## Mg8O9V (P-3m1)
DFT-r2SCAN results
G: 132 GPa
elastic modulus: 314 GPa